Bi2IrO5 (P2/c) by r²SCAN+rVV10 => maximum on-site magnetic moment 0.39 Bohr magnetons, μ_0M_s 0.00 T, energy by which FM order is favored over the best competing order -3 meV per magnetic atom
LaVMn2 (P4/nmm) by r2SCAN => ΔEf -0.08 eV atom⁻¹
CdCr2S3 (Cc), (010) surface by r2SCAN => surface energy 0.51 J/m2
MgB12H9 (C2/m) by HSE06 => calculated Eg 5.41 eV
NaRu(OH)6 (R-3) by HSE06 => calculated Eg (direct) 2.50 eV
(001)-oriented CrTa2O7 surface (I-4m2) by r2SCAN => surface energy 0.70 J/m2
Cu2TcO3 (C2/m) by r²SCAN+U => maximum on-site magnetic moment 1.70 Bohr magnetons, μ_0M_s 0.00 T, energy by which FM order is favored over the best competing order -7 meV per magnetic atom
BaMn4F12 (P4/mmm) by a search for other structures (r²SCAN, from learned potentials' guesses) => energy of the lowest competing structure found in a search relative to this crystal 0.0 meV atom⁻¹
Fe3GaO6 (P-1) by HSE06 => calculated Eg (direct) 3.59 eV, ρ 5.06 g cm⁻³, formation energy with respect to competing phases 19 meV atom⁻¹
ZnSn2SiO5 (P21/c) by r²SCAN+rVV10 => ΔEf -1.97 eV atom⁻¹
MgSbTe (P3m1) by r²SCAN+rVV10 => ρ 4.69 g cm⁻³, formation energy with respect to competing phases 21 meV atom⁻¹, energy of cohesion 3.04 eV atom⁻¹, electronic DOS g(EF) 0.07 per eV per atom
Ba2La2MgIr2O12 (R-3) by r2SCAN => ΔEf -2.40 eV atom⁻¹